| Compound | Theory | Remark | Effective work function [eV] |
|---|---|---|---|
| Nb3Cu on amorphous Al2O3 | r2SCAN | a learned potential made the glass; this method failed a lab check: effective work function on HfO₂ | 3.888 |
| Al₃Sb/HfO₂ | r2SCAN | a learned potential made the glass; this method failed a lab check: effective work function on HfO₂ | 3.473 |